First-principles data

## Fe6PtPd in Fm-3m, +1.5% uniaxial strain along [001], other dimensions held
GGA-PBEsol results
mean nearest-neighbor separation: 2.595 Å
min. Pd–1NN distance: 2.595 Å
maximum first-shell Pd–neighbour separation r$_{max}$: 2.615 Å

## CoPSe in P213, on the lattice of CoPS
r²SCAN results
mean nearest-neighbor separation: 2.217 Å
average Se-site bond length (4 nearest neighbors): 2.288 Å

## InGaO$_3$ II, applied [11$\bar{2}$0]–[0001] shear of +2.25%
HSE results
mean nearest-neighbor separation: 1.988 Å
min. Ga–1NN distance: 1.918 Å
maximum first-shell Ga–neighbour separation r$_{max}$: 1.965 Å

## MnAuSe$_4$ in P2/m, uud spin arrangement
GGA-PBEsol results
mean nearest-neighbor separation: 2.431 Å

## ε-MoO$_3$, -1.5% biaxial strain in (001), no Poisson relaxation
r2SCAN+rVV10 results
mean nearest-neighbor separation: 1.756 Å
min. Mo–1NN distance: 1.674 Å
maximum first-shell Mo–neighbour separation r$_{max}$: 1.921 Å

## orthorhombic NiSi in Pnma, applied [001]–[010] shear of +6.75%
r²SCAN results
mean nearest-neighbor separation: 2.265 Å
min. Ni–1NN distance: 2.265 Å
maximum first-shell Ni–neighbour separation r$_{max}$: 2.814 Å

## WSi in P213, on the lattice of CrSi
r²SCAN results
mean nearest-neighbor separation: 2.309 Å
average W-site bond length (13 nearest neighbors): 2.608 Å

## FeWO4Cl in Pmmn, spins up-up-down-down
rev-vdW-DF2 results
mean nearest-neighbor separation: 1.877 Å

## Ti$_2$PdNi$_3$Al$_2$ in P3m1, uniaxially strained by +2% along [1$\bar{1}$00], zero transverse strain
r²SCAN results
mean nearest-neighbor separation: 2.450 Å
min. Pd–1NN distance: 2.505 Å
maximum first-shell Pd–neighbour separation r$_{max}$: 2.781 Å

## Sc$_3$Ni$_2$Ag in P4/mmm, fixed Sc$_3$Pd$_2$Ag cell
r²SCAN results
mean nearest-neighbor separation: 2.851 Å
average Ni-site bond length (8 nearest neighbors): 2.822 Å

## Y$_3$HfZn$_2$Al$_6$ in R3m, fixed HfSc$_3$Zn$_2$Al$_6$ cell
r²SCAN results
mean nearest-neighbor separation: 2.749 Å
average Y-site bond length (16 nearest neighbors): 3.137 Å

## ScZrTaO$_6$ in P$\bar{3}$1c, fixed ScTiTaO$_6$ cell
r²SCAN results
mean nearest-neighbor separation: 1.991 Å
average Zr-site bond length (6 nearest neighbors): 2.059 Å

## VSiP in P4/nmm, fixed TaSiP cell
r²SCAN results
mean nearest-neighbor separation: 2.554 Å
average V-site bond length (9 nearest neighbors): 2.640 Å

## S in P3$_2$21, +4.5% biaxial strain in (11$\bar{2}$0), no Poisson relaxation
HSE06+D3 results
mean nearest-neighbor separation: 2.063 Å
min. S–1NN distance: 2.061 Å
maximum first-shell S–neighbour separation r$_{max}$: 2.065 Å

## Na$_4$AlGaF$_{10}$ in C2/m, applied [100]–[010] shear of +1.8%
r²SCAN results
mean nearest-neighbor separation: 1.952 Å
min. Ga–1NN distance: 1.886 Å
maximum first-shell Ga–neighbour separation r$_{max}$: 1.903 Å

## LiAu$_2$F$_6$ in P321, fixed LiCu$_2$F$_6$ cell
r²SCAN results
mean nearest-neighbor separation: 1.936 Å
average Au-site bond length (6 nearest neighbors): 2.065 Å

## PtO$_2$F in C222$_1$
GGA-PBEsol results
mean nearest-neighbor separation: 1.659 Å
average Pt-site bond length (4 nearest neighbors): 1.979 Å

## GaIn$_4$As$_2$Sb$_3$ in I$\bar{4}$m2, uniaxially strained by +3% along [100], zero transverse strain
r²SCAN results
mean nearest-neighbor separation: 2.728 Å
min. Ga–1NN distance: 2.573 Å
maximum first-shell Ga–neighbour separation r$_{max}$: 2.611 Å

## Ba$_2$ScNbO$_6$ in Amm2, -4.5% biaxial strain in (010), no Poisson relaxation
GGA-PBEsol results
mean nearest-neighbor separation: 2.092 Å
min. Ba–1NN distance: 2.698 Å
maximum first-shell Ba–neighbour separation r$_{max}$: 2.918 Å

## Cs$_2$MnCl$_5$Br in I4mm, uud spin arrangement
GGA-PBEsol results
mean nearest-neighbor separation: 2.579 Å

## MnAu$_4$CuGa$_2$ in P4/mmm, fixed MnRh$_4$CuGa$_2$ cell
GGA-PBEsol results
mean nearest-neighbor separation: 2.569 Å
average Au-site bond length (8 nearest neighbors): 2.572 Å

## HfTa$_3$V$_4$ in Cmmm, fixed HfTa$_3$Nb$_4$ cell
r²SCAN results
mean nearest-neighbor separation: 2.792 Å
average V-site bond length (14 nearest neighbors): 3.081 Å

## Ge$_4$Si$_7$C in P3m1, fixed Sn$_4$Si$_7$C cell
r²SCAN results
mean nearest-neighbor separation: 2.412 Å
average distance from the Ge site to the atoms in its nearest-neighbour shell: 2.476 Å

## Ru$_5$Pt$_4$Mn in P4/mmm, fixed Fe$_5$Pt$_4$Mn cell
GGA-PBEsol results
mean nearest-neighbor separation: 2.605 Å
average Ru-site bond length (12 nearest neighbors): 2.652 Å

## Y$_6$CoBiSb in P$\bar{6}$, +3% biaxial strain in (10$\bar{1}$0), no Poisson relaxation
r²SCAN results
mean nearest-neighbor separation: 3.079 Å
min. Sb–1NN distance: 3.268 Å
maximum first-shell Sb–neighbour separation r$_{max}$: 3.374 Å

## SrNbF6 in Fm-3m, -3.6% uniaxial strain along [110], other dimensions held
r²SCAN results
mean nearest-neighbor separation: 2.017 Å
min. F–1NN distance: 1.965 Å
maximum first-shell F–neighbour separation r$_{max}$: 1.981 Å

## Ge$_3$Si$_3$N$_8$ in R3, fixed Zr$_3$Si$_3$N$_8$ cell
r²SCAN results
mean nearest-neighbor separation: 1.796 Å
average Ge-site bond length (4 nearest neighbors): 1.938 Å

## BeCd$_3$Se$_2$Te$_2$ in Pmm2, fixed BeZn$_3$Se$_2$Te$_2$ cell
GGA-PBEsol results
mean nearest-neighbor separation: 2.440 Å
average Cd-site bond length (4 nearest neighbors): 2.567 Å

## Mo$_4$Zr in I4/m, fixed Ta$_4$Zr cell
r²SCAN results
mean nearest-neighbor separation: 2.854 Å
average Mo-site bond length (14 nearest neighbors): 3.101 Å

## Ag$_2$In$_2$GaSn$_3$ in C222, +2% biaxial strain in (100), no Poisson relaxation
r²SCAN results
remark: doubtful: the k-mesh, or the interpolation on it, may be too coarse
mean nearest-neighbor separation: 3.089 Å
min. Ga–1NN distance: 3.088 Å
maximum first-shell Ga–neighbour separation r$_{max}$: 3.446 Å

## Sn3SiS4Se4 in P2/m, +1.5% biaxial strain in the (100) plane, other dimensions held
HSE06+D3 results
mean nearest-neighbor separation: 2.521 Å
min. S–1NN distance: 2.314 Å
maximum first-shell S–neighbour separation r$_{max}$: 2.584 Å

## LaCoGe in P4/nmm, -2.25% biaxial strain in (001), no Poisson relaxation
GGA-PBEsol results
mean nearest-neighbor separation: 2.577 Å
min. Co–1NN distance: 2.369 Å
maximum first-shell Co–neighbour separation r$_{max}$: 2.369 Å